DFT results

At the LAK on r2SCAN geometries level, an O atom (bonded to 1 Ga and 2 Zn; 3.81 Å from the defect) at interstitial H (charge -1; as a hydroxyl; nearest metals Ga at 2.4 Å, Zn at 2.5 Å, Zn at 2.6 Å, Zn at 2.6 Å and Ga at 2.7 Å) in amorphous GaZnO_x (Ga/Zn = 2/1) (remark: such values missed their lab check; a learned potential made the glass; metals trap two of the electrons; includes a lasting rearrangement of the glass) shows a quadrupole coupling C_Q of ¹⁷O of 4.72 MHz.
According to r²SCAN, an O atom (bonded to 3 In and 1 Ga; 3.94 Å from the defect) at interstitial H (charge +1; as a hydroxyl; nearest metals Ga at 2.3 Å, In at 2.7 Å, Ga at 3.1 Å, In at 3.3 Å and Ga at 3.3 Å) in amorphous InGaO_x (In/Ga = 1/2) (remark: such values missed their lab check; a learned potential made the glass) has a quadrupole coupling C_Q of ¹⁷O of 3.58 MHz and a field-gradient asymmetry η of 0.23.
At the HSE06 on r2SCAN geometries level, an O atom (bonded to 2 Ga and 1 Zn; 3.54 Å from the defect) at interstitial H (charge -1; as a hydroxyl; nearest metals Ga at 2.3 Å, Ga at 2.4 Å, Ga at 2.6 Å, Zn at 2.7 Å and Ga at 3.1 Å) in amorphous Ga-Zn oxide (Ga:Zn = 5:1) (remark: such values missed their lab check; a learned potential made the glass; metals trap two of the electrons) shows a quadrupole coupling C_Q of ¹⁷O of 4.82 MHz.
According to r²SCAN, an O atom (bonded to 3 In and 1 Ga; 2.81 Å from the defect) at an O vacancy holding one H (charge +1; as H on metal; the missing O was bonded to 2 In and 1 Ga; nearest metals Ga at 1.9 Å, In at 2.3 Å, In at 2.6 Å, In at 3.2 Å and In at 3.4 Å) in amorphous InGaO_x (In/Ga = 2/1) (remark: such values missed their lab check; a learned potential made the glass) has a quadrupole coupling C_Q of ¹⁷O of 1.66 MHz and a field-gradient asymmetry η of 0.50.
At the r²SCAN level, an O atom (bonded to 3 In; 3.45 Å from the defect) at an O vacancy (charge +2; the missing O was bonded to 3 In; nearest metals In at 2.4 Å, In at 2.5 Å, Zn at 2.8 Å, In at 3.2 Å and In at 3.4 Å) in amorphous In-Zn oxide (In:Zn = 2:1) (remark: such values missed their lab check; a learned potential made the glass) shows a quadrupole coupling C_Q of ¹⁷O of 4.83 MHz and a field-gradient asymmetry η of 0.46.
According to r²SCAN, an O atom (neighbours Ga at 1.85 Å (which has 4 O), Zn at 1.93 Å (4 O), Zn at 2.09 Å (3 O), Zn at 2.13 Å (3 O); 3.22 Å from the defect) at an O vacancy (charge 0; the missing O was bonded to 1 Ga and 3 Zn; nearest metals Zn at 1.5 Å, Zn at 1.6 Å, Zn at 1.9 Å, Ga at 1.9 Å and Zn at 3.7 Å) in amorphous Ga-Zn oxide (Ga:Zn = 1:1) (remark: such values missed their lab check; a learned potential made the glass) has a quadrupole coupling C_Q of ¹⁷O of 1.99 MHz and a field-gradient asymmetry η of 0.80.
At the LAK on r2SCAN geometries level, an O atom (bonded to 1 In and 2 Ga; 2.58 Å from the defect) at an O vacancy holding one H (charge +1; as H on metal; the missing O was bonded to 1 In and 2 Ga; nearest metals Ga at 1.8 Å, In at 2.3 Å, Ga at 3.0 Å, Ga at 3.6 Å and Ga at 3.7 Å) in amorphous InGaO_x (In/Ga = 1/5) (remark: such values missed their lab check; a learned potential made the glass; includes a lasting rearrangement of the glass) shows a quadrupole coupling C_Q of ¹⁷O of 2.13 MHz.
At the HSE06 on r2SCAN geometries level, an O atom (bonded to 3 In and 1 Ga; 3.68 Å from the defect) at interstitial H (charge -1; as H on metal; nearest metals Ga at 1.9 Å, In at 1.9 Å, Ga at 3.0 Å, Ga at 3.2 Å and Ga at 3.3 Å) in amorphous InGaZnO_x (In/Ga/Zn molar ratio 2/3/1) (remark: such values missed their lab check; a learned potential made the glass; usually not the lowest form at this charge; the sign means little, as η is near 1) shows a quadrupole coupling C_Q of ¹⁷O of -3.48 MHz.